DFT results

With GGA-PBEsol, we obtain for diffusion of the Si vacancy along the (113) twin boundary in C54 TiSi2 (with a the shortest axis and c the longest) (remark: not checked against measurements) a migration barrier (along [1-10]) of 0.32 eV, a migration barrier (in the plane, perpendicular to [1-10]) of 0.89 eV, a migration barrier in the easiest direction minus the bulk's of -0.16 eV and a migration barrier in the easiest direction minus the bulk's, plus the segregation energy of -2.06 eV.
Calculations on silver diffusing interstitially in Mo₂N (space group I4₁/amd, No. 141) with RPBE on r2SCAN geometries (remark: not checked against measurements; the host's order may not be its lowest; the perfect host can distort, which makes this less sure; the ideal crystal is unstable in this method; a lower, rearranged form of the interstitial may be missing) yield a migration barrier (in all three dimensions) of 2.01 eV and a solution energy at the highest saddle (against bulk Ag) of 7.48 eV.